Compound, Symmetry, System, Functional, Remark, Result
Ni1 S6 Ta3 (101̄1), "P6₃22, no. 182", "outermost layer S, subsurface Ta, S, S, Ta, S and Ni", DFT-r2SCAN, -, E_vac − E_F 4.55 eV
bismuth orthotantalate, "Pnna, no. 52", "interstitial bismuth, Δμ at the growth limit of lowest defect ΔH_f", r2SCAN with HSE06 band edges, further charges may be stable, formation energy at the VBM for charge state +5 -6.12 eV; formation energy at the VBM for charge state +4 -5.34 eV; formation energy at the VBM for charge state +3 -4.42 eV; formation energy at the VBM for charge state +2 -1.25 eV; formation energy at the VBM for charge state +1 1.60 eV
cubic antiperovskite manganese copper nitride, -, "manganese vacancy (Vac_{Mn}) diffusion, path: the easiest", r2SCAN on a learned potential's paths, -, migration energy 0.97 eV
Mn1 Si1 Y1, "P4/nmm, no. 129", "neutral yttrium vacancy defect, Y-rich", DFT-r2SCAN, -, ΔE_f 3.45 eV
yttrium oxide chloride (0001), "R3̄m, no. 166", "outermost layer Cl, subsurface Y", r2SCAN+rVV10, -, "Cl surface-atom displacement along the outward normal, referenced to the slab center 0.01 Å"
ordered Sb₂Se₁.₅S₁.₅, "Pmc2₁, no. 26", "fluorine on the selenium site, site at 0 0.05 0.69, multiplicity 2, Wyckoff letter a", r2SCAN+rVV10 with HSE06 band edges, -, trap level E_t − E_v (−/+) 1.28 eV; trap depth E_c − E_t (−/+) 0.22 eV
Zr₀.₉Hf₀.₁O₂, "P2₁/c, no. 14", randomly substituted solid solution, DFT-r2SCAN, -, average zirconium–oxygen nearest-neighbour (NN) separation 2.16 Å; average hafnium–oxygen nearest-neighbour (NN) separation 2.15 Å
LaLu0.5Sc0.5O3, Pnma, random alloy, DFT-r2SCAN, -, energy of mixing 7.6 meV per atom; Ω (regular solution model) 0.152 eV per shared site; crystal density 7.05 g/cc; excess volume relative to Vegard's law 0.1 %
Cd4Te2SeS, I-42m, "(110) surface, ending in Cd2Te2 over Cd2SeS, from the bulk band edges", DFT-HSE06, -, conduction band minimum below the vacuum level 4.67 eV
GaSb₀.₈₈₉As₀.₁₁₁, "F4̄3m, no. 216", randomly substituted solid solution, DFT-HSE06, -, computed electronic band gap 0.82 eV
As1 Cr2, "P6̄2m, no. 189", dilute-limit Sn incorporation, DFT-r2SCAN, it replaces As; with a chemical potential of -0.81 eV for the replaced atom, solution energy relative to the elemental solute 0.89 eV
Ge2 O6 Zr1 (111̄), "C2/c, no. 15", "outermost layer O, subsurface Ge, from the bulk band edges", DFT-r2SCAN, -, ionization potential 8.57 eV
Sc5Ir4Si10, P4/mbm, "(110) surface, ending in half a plane of Sc over 2 Si", DFT-r2SCAN, -, "Sc surface-atom displacement along the outward normal, referenced to the slab center -0.25 Å"
monoclinic hafnium(IV) oxide, -, pair made of nitrogen on the oxygen site and the lithium interstitial, PBE0, N_O–Li_i(+5) may not be converged, E_b (energy cost of separating the pair) for N_{O}⁴⁺ + Liᵢ⁺ -> (N_{O}–Liᵢ)⁵⁺ -0.36 eV
BiIrSe, P213, "I on Se's site, in the growth that favours it most", r2SCAN with HSE06 band edges, further charges may be stable, formation energy at the VBM for charge state +1 0.95 eV; formation energy at the VBM for charge state 0 2.12 eV
Ni₂.₂₅Cu₀.₇₅Pt, "Pm3̄m, no. 221", randomly substituted solid solution, DFT-r2SCAN, -, energy of mixing 23.6 meV per atom; Ω (regular solution model) 0.168 eV per shared site; net spin magnetization 0.53 Bohr magnetons per atom; crystal density 12.9 g/cc; excess volume relative to Vegard's law 0.2 %
Ca1 O3 V1, "R3̄c, no. 167", -, DFT-r2SCAN, -, ΔH_f -3.02 eV/atom
Ba1 S2 Zn1 (101), "Pnma, no. 62", "outermost layer Ba, subsurface Zn, from the bulk band edges", DFT-HSE06, -, ionization potential 5.22 eV
Ce2 N2 Se1 (011̄1), "P3̄m1, no. 164", "outermost layer N, subsurface Ce", DFT-r2SCAN, -, specific surface energy 0.70 J m⁻²
PuBr3-type dysprosium trichloride (010), -, "outermost layer Cl, subsurface 2 Cl", r2SCAN+rVV10, -, "Cl surface-atom displacement along the outward normal, referenced to the slab center 0.02 Å"
rutile tin(IV) oxide, "P4₂/mnm, no. 136", carbon on the oxygen site, DFT-r2SCAN, -, metastable trap level E_t − E_v (2+/3+) -0.02 eV; metastable trap level E_t − E_v (−/0) 1.20 eV
C₁₁H₁₈CdO₁₀ (101), "P1̄, no. 2", "outermost layer H (out of CdC₁₁H₅O₅), subsurface half a layer of H, O, 2 H, 2 H, half a layer of H, 2 O, CdC₁₁H₄O₅ (out of CdC₁₁H₅O₅) and 3 H", r2SCAN+rVV10, -, computed surface band gap 4.07 eV
α-tin(II) tungstate (010), -, "outermost layer half a layer of Sn, subsurface O, from the bulk band edges", DFT-r2SCAN, -, conduction band minimum below the vacuum level 3.66 eV
B2 Co9 Si4 (110), "I4̄2m, no. 121", "outermost layer CoSi₂, subsurface 2 Co", DFT-r2SCAN, -, E_vac − E_F 4.85 eV